Computed values

* zinc manganese chromium oxide (ZnMn₂CrO₆) (R3, no. 146): PBEsol+DMFT computed E_gap 0.3 eV